Cu3SbTe4 in I-42m, (102) slab | r2SCAN+rVV10 | workfunction: 5.1 eV
ZrSn2 in Fddd, (001) slab | r2SCAN+rVV10 | workfunction: 4.0 eV
Hf4GaN2 in P6_3/mmc, (20-21) slab | r2SCAN | workfunction: 3.8 eV
MgPd5Te in P4/mmm, (001) surface | PBEsol | workfunction: 4.9 eV
Sc4MgZn5 in P4/mmm, (110) slab | r2SCAN | workfunction: 3.9 eV
Sc4ZrO in C2/c, (21-1) surface | r2SCAN | workfunction: 3.1 eV
ZrS in P4/nmm, (001) slab | r2SCAN | workfunction: 3.4 eV
Sc5AsTe5 in C2/m, (101) surface | r2SCAN | workfunction: 3.8 eV
InZrS2 in P-3m1, (0001) slab | r2SCAN+rVV10 | workfunction: 3.6 eV
Pd5GeSb in P4/mmm, (102) slab | r2SCAN | workfunction: 4.7 eV
YRu2SiC in Cmcm, (110) surface | r2SCAN | workfunction: 3.2 eV
Cu2BeGeTe4 in I-4, (110) surface | r2SCAN | workfunction: 5.2 eV
Hf5N2 in C2/c, (100) slab | r2SCAN | workfunction: 3.1 eV
Y5In2O2 in Imma, (001) slab | r2SCAN | workfunction: 3.2 eV
Gd5Te7 in P-1, (2-11) slab | r2SCAN | workfunction: 3.7 eV
BaPdGe2 in Cmcm, (150) slab | r2SCAN | workfunction: 3.4 eV
NdNiSiN in P4/nmm, (001) slab, non-spin-polarized | PBEsol | workfunction: 2.8 eV
MgAg3Sn in P2_1/m, (10-1) slab | r2SCAN | workfunction: 4.2 eV
Sc2TlP in R-3m, (10-17) slab | r2SCAN | workfunction: 3.7 eV
Sc3Ge2S in Immm, (103) surface | r2SCAN | workfunction: 4.3 eV
MgAg3In3 in R-3, (10-10) slab | r2SCAN | workfunction: 4.2 eV
HoCoGe3 in Cmmm, (101) slab, non-spin-polarized | r2SCAN | workfunction: 4.0 eV
ScZr2In in I4/mmm, (100) slab | PBEsol | workfunction: 3.7 eV
Sb10S3 in R-3m, (0001) slab | r2SCAN+D4 | workfunction: 4.2 eV